Simulation summary

Task: estimate the HSE06 result for free-standing Janus MoSSe ML (2H) containing F at one S site (remark: such sites, shapes and spins missed their lab check).
Answer: distance from the F atom to its nearest neighbour, Mo (charge -1) 2.16 Å and Bader charge of the F atom (charge -1) -0.76 e